* Ru substituting for Si at the coincidence interface of tetragonal WSi2(110) with Ti-terminated TiN(111), 1 solute per 0.71 nm², 4:9 surface unit cell match, twist angle 0.2°, TiN strain 1.2% and 0.4%: DFT (r2SCAN) (remark: not checked against measurements; an idealized interface, with no sites tried inside the TiN) energy of the solute at its most stable segregation site minus that on a substitutional site in bulk WSi2 -2.55 eV
* C_Si substitutional defect at the coincidence-site interface of tetragonal-phase WSi2(110) and Ta-terminated WC-structured TaN(0001), 1 solute per 0.71 nm², 4:9 surface unit cell match, twist angle 0.2°, TaN strain 3.1% and 2.3%: RPBE (remark: not checked against measurements; an idealized interface, with no sites tried inside the TaN; the solute relaxes over 1 Å off that site) energy of the solute at its most stable segregation site minus that on a substitutional site in bulk WSi2 -2.39 eV
* Cu substituting for Si at the (211) twin boundary in C11b WSi2, one solute atom per 0.85 nm²: RPBE (remark: not checked against measurements) energy of the solute at its most stable segregation site minus that on a substitutional site in bulk WSi2 -0.33 eV